DFT results

| Crystal | System | Theory | Remark | Principal ¹⁰³Rh hyperfine value (smallest in size) [MHz] | Principal ¹⁰³Rh hyperfine value (middle in size) [MHz] | Principal ¹⁰³Rh hyperfine value (largest in size) [MHz] | Core-polarization part of the isotropic ¹⁰³Rh hyperfine coupling [MHz] |
|---|---|---|---|---|---|---|---|
| rock salt MgO | rhodium replacing magnesium, charge 0, spin 1/2, about D4h symmetry, nucleus: Rh with 6 O at 2.12 to 2.28 Å, part of the defect and with the most spin | HSE06 | transition-metal guests' couplings missed their lab check; the orbital term is left out, and may be large | -4.21 | 74.3 | 74.3 | 16.0 |